Simulation summary

cyclo[CH$_{2}$CH$_{2}$CH$_{2}$CH$_{2}$CHCH]/tetragonal MoSi$_{2}$(110), Mo/Si termination | detailed balance with unit sticking on optB88-vdW//rev-vdW-DF2 (remark: the same calculation in rev-vdW-DF2 missed its lab check on binding energies) | common logarithm of the desorption rate coefficient k$_{des}$ in s⁻¹ at 200 °C 4.6 | common logarithm of the desorption rate coefficient k$_{des}$ in s⁻¹ at 300 °C 7.0 | common logarithm of the desorption rate coefficient k$_{des}$ in s⁻¹ at 400 °C 8.6
Cu(P(CH3)3)Cp adsorbed on Al/Cu-terminated θ-CuAl2(101) | detailed balance with unit sticking on rev-vdW-DF2 (remark: this method missed its lab check on binding energies; a bond is so stretched that an adsorbate may be little more than its pieces; some starts fell apart, so it may be short-lived) | common logarithm of the desorption rate coefficient k$_{des}$ in s⁻¹ at 200 °C 0.1 | common logarithm of the desorption rate coefficient k$_{des}$ in s⁻¹ at 300 °C 3.1 | common logarithm of the desorption rate coefficient k$_{des}$ in s⁻¹ at 400 °C 5.2
Al(N(CH3)2)2Cl adsorbed on Al/Cu-terminated η2-CuAl(001) (axes b < c < a) | detailed balance with unit sticking on r²SCAN+rVV10//rev-vdW-DF2 (remark: the same calculation in rev-vdW-DF2 missed its lab check on binding energies) | common logarithm of the desorption rate coefficient k$_{des}$ in s⁻¹ at 200 °C -14.9 | common logarithm of the desorption rate coefficient k$_{des}$ in s⁻¹ at 300 °C -8.8 | common logarithm of the desorption rate coefficient k$_{des}$ in s⁻¹ at 400 °C -4.6
cyclic CH(CH$_{2}$CH$_{3}$)CH$_{2}$CH$_{2}$CH$_{2}$CH$_{2}$ adsorbed on Al-terminated NiAl(100) | detailed balance with unit sticking on r²SCAN+rVV10//rev-vdW-DF2 (remark: the same calculation in rev-vdW-DF2 missed its lab check on binding energies) | common logarithm of the desorption rate coefficient k$_{des}$ in s⁻¹ at 200 °C 11.1 | common logarithm of the desorption rate coefficient k$_{des}$ in s⁻¹ at 300 °C 12.0 | common logarithm of the desorption rate coefficient k$_{des}$ in s⁻¹ at 400 °C 12.6
cyclo[C(CO)CHCHCHCH] adsorbed on Rh(100) | detailed balance with unit sticking on rev-vdW-DF2 (remark: this method missed its lab check on binding energies) | common logarithm of the desorption rate coefficient k$_{des}$ in s⁻¹ at 200 °C -23.1 | common logarithm of the desorption rate coefficient k$_{des}$ in s⁻¹ at 300 °C -15.8 | common logarithm of the desorption rate coefficient k$_{des}$ in s⁻¹ at 400 °C -10.8
NH$_{3}$ adsorbed on Al-terminated D023-ZrAl$_{3}$(110) | detailed balance with unit sticking on r²SCAN+rVV10//rev-vdW-DF2 (remark: the same calculation in rev-vdW-DF2 missed its lab check on binding energies) | common logarithm of the desorption rate coefficient k$_{des}$ in s⁻¹ at 200 °C 5.0 | common logarithm of the desorption rate coefficient k$_{des}$ in s⁻¹ at 300 °C 6.7 | common logarithm of the desorption rate coefficient k$_{des}$ in s⁻¹ at 400 °C 7.8
adsorbed MoOI on Si-terminated Mo$_{5}$Si$_{3}$(110) | detailed balance with unit sticking on r²SCAN+rVV10//rev-vdW-DF2 (remark: the same calculation in rev-vdW-DF2 missed its lab check on binding energies) | common logarithm of the desorption rate coefficient k$_{des}$ in s⁻¹ at 200 °C -37.6 | common logarithm of the desorption rate coefficient k$_{des}$ in s⁻¹ at 300 °C -27.7 | common logarithm of the desorption rate coefficient k$_{des}$ in s⁻¹ at 400 °C -20.8
cyclo[C(CH2CH3)CH2CH2CH2CH] adsorbed on Co/Si-terminated CoSi2(110) | detailed balance with unit sticking on rev-vdW-DF2 (remark: this method missed its lab check on binding energies) | common logarithm of the desorption rate coefficient k$_{des}$ in s⁻¹ at 200 °C 6.4 | common logarithm of the desorption rate coefficient k$_{des}$ in s⁻¹ at 300 °C 8.5 | common logarithm of the desorption rate coefficient k$_{des}$ in s⁻¹ at 400 °C 9.9
IrCp(CO)2 adsorbed on Ir(100) | detailed balance with unit sticking on optB88-vdW//rev-vdW-DF2 (remark: the same calculation in rev-vdW-DF2 missed its lab check on binding energies; an adsorbate's ring lies on the surface, and has nearly left its metal) | common logarithm of the desorption rate coefficient k$_{des}$ in s⁻¹ at 200 °C -29.1 | common logarithm of the desorption rate coefficient k$_{des}$ in s⁻¹ at 300 °C -20.7 | common logarithm of the desorption rate coefficient k$_{des}$ in s⁻¹ at 400 °C -14.8
SiF$_{4}$(ads) on HfSi(210) (Si-term., b < c < a) | detailed balance with unit sticking on r²SCAN+rVV10//rev-vdW-DF2 (remark: the same calculation in rev-vdW-DF2 missed its lab check on binding energies) | common logarithm of the desorption rate coefficient k$_{des}$ in s⁻¹ at 200 °C 10.4 | common logarithm of the desorption rate coefficient k$_{des}$ in s⁻¹ at 300 °C 11.2 | common logarithm of the desorption rate coefficient k$_{des}$ in s⁻¹ at 400 °C 11.6
SiH$_{3}$OCH(CH$_{3}$)$_{2}$ adsorbate on the Si/Ti-terminated Ti$_{5}$Si$_{3}$(0001) facet | detailed balance with unit sticking on optB88-vdW//rev-vdW-DF2 (remark: the same calculation in rev-vdW-DF2 missed its lab check on binding energies; the program warned about an electronic state) | common logarithm of the desorption rate coefficient k$_{des}$ in s⁻¹ at 200 °C -11.9 | common logarithm of the desorption rate coefficient k$_{des}$ in s⁻¹ at 300 °C -6.5 | common logarithm of the desorption rate coefficient k$_{des}$ in s⁻¹ at 400 °C -2.8
adsorbed AlH$_{2}$(CH$_{3}$) on Al-terminated Ni$_{2}$Al$_{3}$(10$\bar{1}$1) | detailed balance with unit sticking on r²SCAN+rVV10//rev-vdW-DF2 (remark: the same calculation in rev-vdW-DF2 missed its lab check on binding energies) | common logarithm of the desorption rate coefficient k$_{des}$ in s⁻¹ at 200 °C -10.0 | common logarithm of the desorption rate coefficient k$_{des}$ in s⁻¹ at 300 °C -5.3 | common logarithm of the desorption rate coefficient k$_{des}$ in s⁻¹ at 400 °C -2.1
RuAl(110) slab with Al/Ru termination carrying adsorbed Al(CH$_{3}$CH(CH$_{2}$)CH$_{3}$)F$_{2}$ | detailed balance with unit sticking on RPBE//rev-vdW-DF2 (remark: the same calculation in rev-vdW-DF2 missed its lab check on binding energies) | common logarithm of the desorption rate coefficient k$_{des}$ in s⁻¹ at 200 °C 11.2 | common logarithm of the desorption rate coefficient k$_{des}$ in s⁻¹ at 300 °C 12.3 | common logarithm of the desorption rate coefficient k$_{des}$ in s⁻¹ at 400 °C 13.1